Simulation summary

GFN1-xTB (tight binding) run on Pd7Cd [Fm-3m, cubic] finished: longitudinal speed of sound in a polycrystal = 3.608 km/s, transverse speed of sound in a polycrystal = 1.206 km/s, elastic Debye temperature = 162.4 K
hybrid DFT (HSE06) run on YSc2InC [P4/mmm, tetragonal] finished: bulk modulus = 97 GPa
hybrid DFT (HSE06) run on ScBi3Ti2O9 [C2/m] (remark: doubtful: it includes the strain energy of another functional's geometry) finished: formation energy = -2.11 eV/atom
DFT (LDA) run on Ca4Pt4Si3Ge [R3, rhombohedral] finished: calculated band gap = 0.00 eV
DFT-PBEsol run on Ti3Mo2Cu [P-3m1] finished: volume = 14.8 Å³/atom
DFT-PBEsol run on IrCo3Pt [R3m] finished: lattice constant a = 2.626 Å, lattice constant c = 31.14 Å, density = 15.11 g/cm³, mean distance to the nearest neighbour = 2.513 Å
DFT (LDA) run on C20H10N2 [P-1], at 4 GPa finished: hole mass (harmonic mean over directions) = 2.257 m_e
WC run on Cs2SeCl2Br4 [I4/mmm, tetragonal] (remark: doubtful: it includes the strain energy of another functional's geometry) finished: formation energy = -1.25 eV/atom
PET-OMAD-S (machine-learned potential) run on In2Ga5PSb6 [R3m, rhombohedral], under 0.5 GPa finished: volume = 28.6 Å³/atom
DFT (r2SCAN) run on Sr2Zr3O8 [C2/m, monoclinic] finished: formation energy = -3.57 eV/atom
DFT-PBEsol run on MnFePd2Ni4 [P4/mmm, tetragonal], biaxial ε∥ = +1%, (001) plane finished: volume = 12.0 Å³/atom
r2SCAN+D3(BJ) run on C2H6Zn [P21/c, monoclinic], under 3 GPa (remark: doubtful) finished: hole mass (harmonic mean over directions) = 1.669 m_e